Compound, Symmetry, System, Theory, Remark, Result
Sr2In5Sn, I4mm, -, r2SCAN, "metallic, and in good metals electrons carry most of the heat", B/G 1.56; speed of sound (longitudinal) 3.15 km/s; transverse elastic wave velocity vt 1.85 km/s; mean sound speed 2.05 km/s; Debye characteristic temperature 197 K; minimum lattice thermal conductivity 0.40 W/m·K
SrCa2CuF8, P-1, -, r²SCAN+U, -, magnetic moment on the copper atom 0.79 μB
rhombohedral Pd3Co, "R-3m, No. 166", -, r2SCAN, -, free-carrier plasma frequency 6.35 eV; rms electron group velocity at EF 5.00 ×10⁵ m/s; interconnect figure of merit ρλ 7.33 ×10⁻¹⁶ Ω m²; plasma frequency along the direction where it is lowest 5.03 eV; largest principal plasma frequency 6.91 eV; ρ0λ along the best axis 5.91 ×10⁻¹⁶ Ω m²
tetragonal Al2Cu4La, "I4/mmm, No. 139", -, r2SCAN, -, unscreened Drude plasma energy 4.78 eV; lowest principal unscreened plasma frequency 4.53 eV; first (lowest) plasmon energy 13.77 eV; quasi-static Q_LSPR (−ε1/ε2) at 633 nm 0.02; solar absorptance at zero transmittance 39 %; luminous transmittance of a 10 nm thick film 19 %
hexagonal Bi2NiZr6, "P-62m, No. 189", -, r2SCAN, -, compression modulus 112 GPa
tetragonal Ga2ZnAuBa, "I-4m2, No. 119", -, r2SCAN, -, Ba 5d contribution to N(EF) in states per eV per Ba atom 0.78; Au 5d contribution to N(EF) in states per eV per Au atom 0.12; Zn 3d contribution to N(EF) in states per eV per Zn atom 0.013; Ga 4s contribution to N(EF) in states per eV per Ga atom 0.058; Ga 4p contribution to N(EF) in states per eV per Ga atom 0.73
tetragonal RuMn8, "I4/mmm, No. 139", -, r2SCAN, -, Mn 3d contribution to N(EF) in states per eV per Mn atom 0.42; Ru 4d contribution to N(EF) in states per eV per Ru atom 0.35
tetragonal RuLaAsN, "P4/nmm, No. 129", -, r2SCAN, -, average Bader volume of La 20.8 Å³; average Bader volume of Ru 17.3 Å³; average Bader volume of As 14.7 Å³; average Bader volume of N 16.4 Å³
monoclinic Au5Si, "Cm, No. 8", -, r2SCAN, -, unscreened Drude plasma energy 5.33 eV; lowest principal unscreened plasma frequency 5.02 eV; quasi-static Q_LSPR (−ε1/ε2) at 633 nm 0.52; solar absorptance at zero transmittance 31 %; luminous transmittance of a 10 nm thick film 24 %; spectral width of the indefinite-permittivity range 0.00 eV
monoclinic BaNaSbS3, "P2_1/c, No. 14", 121Sb Mössbauer spectroscopy, r²SCAN+rVV10, -, Sb IS vs. InSb -2.75 mm/s; quadrupolar coupling constant at the Sb nucleus 11.28 mm/s; Vzz at the Sb nucleus -25.7 ×10²¹ V/m²; (Vxx − Vyy)/Vzz at the Sb site 0.17
PbZn4SiTeO10, Pnma, -, r2SCAN, -, Vzz at the Pb nucleus -14.4 ×10²¹ V/m²; (Vxx − Vyy)/Vzz at the Pb site 0.27; Vzz at the Si nucleus -0.70 ×10²¹ V/m²; (Vxx − Vyy)/Vzz at the Si site 0.06; Vzz at the Te nucleus 6.62 ×10²¹ V/m²; (Vxx − Vyy)/Vzz at the Te site 0.77
MgCrP2O7, C2, -, r²SCAN+U, -, effective mass of electrons 3.70 m0
cubic Y3LaO6, "Ia-3, No. 206", -, r2SCAN, -, elastic shear modulus 59.0 GPa; Young's modulus 156 GPa; Poisson ratio (ν) 0.32; volumetric mass density 5.29 g/cm³; bulk modulus −V(∂P/∂V) 143 GPa; universal elastic anisotropy (AU) 0.15
triclinic CuSnB2O6, "P-1, No. 2", -, r²SCAN+U, -, Vzz at the Cu nucleus -22.2 ×10²¹ V/m²; (Vxx − Vyy)/Vzz at the Cu site 0.02; modulus of the copper nuclear quadrupole coupling e²Qq/h 118 MHz; position of the highest-frequency peak in the copper NQR spectrum 59.1 MHz; Vzz at the Sn nucleus -9.50 ×10²¹ V/m²; (Vxx − Vyy)/Vzz at the Sn site 0.15
Ba2Ac2S5, Cmce, -, r²SCAN+rVV10 shifted to the HSE06 gap, -, optical absorption edge at 1 μm⁻¹ (direct transitions only) 3.14 eV; calculated absorption onset relative to the band gap 0.10 eV; optical absorption edge at 10 μm⁻¹ (direct transitions only) 4.07 eV; direct contribution to the absorption coefficient at 589 nm 0.00 per μm; ideal solar cell efficiency for a 0.5 μm thick absorber with direct absorption only 2.7 %
monoclinic SnPb2CaSe4, "P2/m, No. 10", -, r²SCAN+rVV10, -, formation energy -1.01 eV atom⁻¹
monoclinic Cs5Sb2Br12, "C2/m, No. 12", -, r²SCAN+rVV10, -, Br 4p-band center vs. EF (occupied states) -2.11 eV
monoclinic WLaBa2O6, "P2_1/c, No. 14", -, r²SCAN+U, -, magnetic moment on the tungsten atom 0.43 μB
BaCu3Sb2, C2/m, -, r2SCAN, -, volume-specific absorption cross-section σ_abs/V of a small sphere in H₂O (400–700 nm) 14 μm²/μm³; volume-specific absorption cross-section σ_abs/V of a small sphere in H₂O (700–1350 nm) 7.2 μm²/μm³
orthorhombic PtGd, "Pnma, No. 62", -, r2SCAN, -, reflectivity for light of wavelength 450 nm 48 %; reflectivity for light of wavelength 550 nm 44 %; reflectivity for light of wavelength 633 nm 43 %; reflectivity for light of wavelength 650 nm 43 %
tetragonal YSrLi2F8, "I-4, No. 82", -, r2SCAN, -, Vzz at the Sr nucleus -5.02 ×10²¹ V/m²; (Vxx − Vyy)/Vzz at the Sr site 0.00; modulus of the strontium nuclear quadrupole coupling e²Qq/h 37.1 MHz; position of the highest-frequency peak in the strontium NQR spectrum 6.18 MHz; Vzz at the Y nucleus -3.54 ×10²¹ V/m²; (Vxx − Vyy)/Vzz at the Y site 0.00
tetragonal Sn2Rh2Ba, "I4/mmm, No. 139", -, r2SCAN, -, worst-axis resistivity scaling figure of merit ρ0 × λ 27.8 ×10⁻¹⁶ Ω m²
tetragonal AlFeGe, "P4_2/mmc, No. 131", -, r2SCAN, -, elastic shear modulus 73.2 GPa; Young's modulus 178 GPa; Poisson ratio (ν) 0.22; volumetric mass density 5.70 g/cm³; bulk modulus −V(∂P/∂V) 103 GPa; universal elastic anisotropy (AU) 0.84
tetragonal Ga2Ir2CoCrTi2, "P-4m2, No. 115", -, r2SCAN, -, Vzz at the Ga nucleus -0.93 ×10²¹ V/m²; (Vxx − Vyy)/Vzz at the Ga site 0.65; modulus of the gallium nuclear quadrupole coupling e²Qq/h 3.86 MHz; position of the highest-frequency peak in the gallium NQR spectrum 2.06 MHz